Calculated properties

v2-sregTM run on SnIr2Sc3 in P4/mmm, no. 123 finished: density of states within about 0.4 eV of the Fermi level = 0.430 states/eV per atom
HSE12 run on ZnPt7Si2 in I4/mmm, no. 139, Zn_Pt⁰ (4-fold site), cell size N_atoms = 30 finished: density of states within about 0.4 eV of the Fermi level = 0.285 states/eV per atom
LDA run on HfZr4TiN6 in P4mm finished: density of states within about 0.4 eV of the Fermi level = 0.356 states/eV per atom
HSE06 run on In3CuIr2Mg3 in P-62m, no. 189, Cd_Mg, sublattice concentration 1/9 finished: density of states within about 0.4 eV of the Fermi level = 0.329 states/eV per atom
HSE06 run on Ni8RhTa2 in P-1, no. 2 (remark: doubtful: the average over energy may be far from the value at the Fermi level itself, and can even change the other way) finished: density of states within about 0.4 eV of the Fermi level = 0.587 states/eV per atom
r2SCAN-L run on Y2FeCo3Si4 in P-4m2 finished: density of states within about 0.4 eV of the Fermi level = 0.578 states/eV per atom
HSE06 run on CuZr4Mg in P4/mmm, no. 123, Zr_Cu⁰, cell size N_atoms = 24 finished: density of states within about 0.4 eV of the Fermi level = 0.755 states/eV per atom
LDA run on PtAg3 in Pm-3m (remark: doubtful) finished: density of states within about 0.4 eV of the Fermi level = 0.306 states/eV per atom
r2SCAN+SOC run on CuAu3Mg4 in R-3m, no. 166, Ga_Au (14-fold site), sublattice concentration 1/12 finished: density of states within about 0.4 eV of the Fermi level = 0.290 states/eV per atom
TM run on Y8SnSb3Te4 in R-3m, Lu substituting for Y (next to 2 Sb, 1 Sn and 3 Te), 12.5% Lu finished: density of states within about 0.4 eV of the Fermi level = 0.355 states/eV per atom
HSE06 run on FeCo4Pt6Cu in Pmm2 (remark: doubtful: the cell isn't fully relaxed) finished: density of states within about 0.4 eV of the Fermi level = 0.277 states/eV per atom, spin polarisation near the Fermi level = -23.96 %, largest spin moment on one atom = 3.607 μB
HSE06 run on SnNi2Pd in P4/mmm, no. 123, Zn_Pd, sublattice concentration 1/8 (remark: doubtful: the average over energy may be far from the value at the Fermi level itself, and can even change the other way) finished: density of states within about 0.4 eV of the Fermi level = 0.252 states/eV per atom